When Pd_Si in 4H-silicon carbide (hexagonal Si site, spin moment 0 μB in charge state +2 and 1 μB in charge state +1) is calculated with DD-r2SCAN (remark: such barriers missed their lab check, and real ones can be far lower), the classical activation energy for hole capture at charge +1, from the CC diagram is 0.04 eV and the Marcus barrier height for hole trapping at the defect with charge +1 is 0.03 eV.

We ran DD-r2SCAN on Ti_Hf in baddeleyite-type hafnia (μ_tot(q = 0) = 0 μB, μ_tot(q = -1) = 1 μB) (remark: such barriers missed their lab check, and real ones can be far lower) and found that its classical barrier for electron capture at charge state 0 (configuration-coordinate diagram) is 0.48 eV and its non-radiative electron-capture barrier by Marcus theory, starting from charge state 0 is 0.50 eV.

When Rh_Zr in monoclinic zirconium dioxide [P21/c] (μ_tot(q = +1) = 2 μB, μ_tot(q = 0) = 1 μB) is calculated with DD-r2SCAN (remark: the host also self-traps holes; such barriers missed their lab check, and real ones can be far lower), the classical activation energy for hole capture at charge 0, from the CC diagram is 0.16 eV and the Marcus barrier height for hole trapping at the defect with charge 0 is 0.07 eV.

When a nearest-neighbor Si_N–Vac_N pair in beta-silicon nitride (N sites: CN = 3 to Si, d_avg = 1.74 Å, and CN = 3 to Si, d_avg = 1.74 Å, M = 0 μB (q = 0), 1 μB (q = -1), metastable at q = 0) is calculated with DFT-r2SCAN (remark: one charge is never the lowest (negative U); such barriers missed their lab check, and real ones can be far lower), the classical barrier for electron capture at charge state 0 (configuration-coordinate diagram) is 1.60 eV, the non-radiative electron-capture barrier by Marcus theory, starting from charge state 0 is 1.61 eV, the classical activation energy for hole capture at charge -1, from the CC diagram is 1.18 eV and the Marcus barrier height for hole trapping at the defect with charge -1 is 0.86 eV.

We ran DD-r2SCAN on Al on In's site in bixbyite In2O3 [Ia-3] (on the In site with 6 O neighbours at a mean 2.19 Å, net spin 1 μB at charge +1 and 0 μB at charge 0, in a metastable form at charge 0) (remark: the host also self-traps holes; from an extrapolated curve; such barriers missed their lab check, and real ones can be far lower) and found that its classical activation energy for hole capture at charge 0, from the CC diagram is 0.00 eV and its Marcus barrier height for hole trapping at the defect with charge 0 is 0.01 eV.

We ran DD-r2SCAN on N_O in IGZO [P2/m] (cation-ordered structure, O site coordinated by 2 Ga + 2 Zn (mean distance 1.99 Å), total magnetic moment 2 μB for q = +3 and 1 μB for q = +2) (remark: one charge is never the lowest (negative U); the spin is unsure; an unsure charge correction; from an extrapolated curve; such barriers missed their lab check, and real ones can be far lower) and found that its classical barrier for electron capture at charge state +3 (configuration-coordinate diagram) is 0.09 eV.

When C_O in β-gallium(III) oxide (O site with 3 Ga ligands, mean bond length 1.91 Å, net spin moment 1 μB when the charge is +3 and 0 μB when it is +2, metastable geometry at charge +3) is calculated with DFT-HSE06 (remark: it has rearranged away from the named sites; one charge is never the lowest (negative U); the host also self-traps holes; such barriers missed their lab check, and real ones can be far lower), the classical activation energy for hole capture at charge +2, from the CC diagram is 0.03 eV and the Marcus barrier height for hole trapping at the defect with charge +2 is 0.01 eV.

When a nearest-neighbor Se_Si–Se_Si pair in diamond cubic silicon (μ_tot(q = +2) = 0 μB, μ_tot(q = +1) = 1 μB) is calculated with DFT-HSE06 (remark: from an extrapolated curve; such barriers missed their lab check, and real ones can be far lower), the classical barrier for electron capture at charge state +2 (configuration-coordinate diagram) is 2.30 eV.

We ran DD-r2SCAN on Ge_i in diamond-cubic germanium (μ_tot(q = +2) = 0 μB, μ_tot(q = +1) = 1 μB) (remark: one charge is never the lowest (negative U); one vibration describes it poorly; from an extrapolated curve; such barriers missed their lab check, and real ones can be far lower) and found that its classical barrier for electron capture at charge state +2 (configuration-coordinate diagram) is 0.15 eV.

When Pt_i in wurtzite gallium nitride [P63mc] (μ_tot(q = +4) = 0 μB, μ_tot(q = +3) = 1 μB) is calculated with DFT-r2SCAN (remark: one charge is never the lowest (negative U); one charge would lose its carrier to a band; from an extrapolated curve; such barriers missed their lab check, and real ones can be far lower), the classical barrier for electron capture at charge state +4 (configuration-coordinate diagram) is 1.52 eV.

We ran DFT-r2SCAN on Rh_i in alpha-aluminum oxide [R-3c] (μ_tot(q = +3) = 0 μB, μ_tot(q = +2) = 1 μB, q = +3 in a metastable atomic configuration) (remark: from an extrapolated curve; such barriers missed their lab check, and real ones can be far lower) and found that its classical barrier for electron capture at charge state +3 (configuration-coordinate diagram) is 1.80 eV.

We ran DFT-r2SCAN on C_N in wurtzite aluminum nitride (μ_tot(q = +5) = 0 μB, μ_tot(q = +4) = 1 μB, q = +4 in a metastable atomic configuration) (remark: it has rearranged away from the named sites; an unsure charge correction; one charge would lose its carrier to a band; such barriers missed their lab check, and real ones can be far lower) and found that its classical activation energy for hole capture at charge +4, from the CC diagram is 0.37 eV and its Marcus barrier height for hole trapping at the defect with charge +4 is 0.35 eV.

When Pt on Hf's site in HfZrO4 [Pc] (net spin 0 μB at charge -2 and 1 μB at charge -3, in a metastable form at charge -2) is calculated with DD-r2SCAN (remark: it has rearranged away from the named sites; one charge is never the lowest (negative U); from an extrapolated curve; such barriers missed their lab check, and real ones can be far lower), the classical barrier for electron capture at charge state -2 (configuration-coordinate diagram) is 0.00 eV.

When Ga on Si's site next to interstitial H in α-quartz SiO2 [P3221] (net spin 1 μB at charge +1 and 0 μB at charge 0) is calculated with HISS (remark: from an extrapolated curve; such barriers missed their lab check, and real ones can be far lower), the classical activation energy for hole capture at charge 0, from the CC diagram is 0.07 eV and the Marcus barrier height for hole trapping at the defect with charge 0 is 0.09 eV.

When In_As in CuAu-I ordered GaInAs2 [P-4m2] (μ_tot(q = +1) = 1 μB, μ_tot(q = 0) = 0 μB) is calculated with HISS (remark: such barriers missed their lab check, and real ones can be far lower), the classical barrier for electron capture at charge state +1 (configuration-coordinate diagram) is 0.13 eV, the non-radiative electron-capture barrier by Marcus theory, starting from charge state +1 is 0.14 eV and the Marcus barrier height for hole trapping at the defect with charge 0 is 0.00 eV.

When Mn_i in zincblende SiGe (chemically ordered alloy, total spin moment of 4 μ_B in the +1 charge state and 3 μ_B in the 0 charge state) is calculated with DFT-HSE06 (remark: the spin is unsure; from an extrapolated curve; such barriers missed their lab check, and real ones can be far lower), the classical barrier for electron capture at charge state +1 (configuration-coordinate diagram) is 0.00 eV.

When P_Ga in zincblende gallium arsenide [F-43m] (μ_tot(q = +2) = 0 μB, μ_tot(q = +1) = 1 μB) is calculated with DFT-HSE06 (remark: from an extrapolated curve; such barriers missed their lab check, and real ones can be far lower), the classical barrier for electron capture at charge state +2 (configuration-coordinate diagram) is 0.34 eV.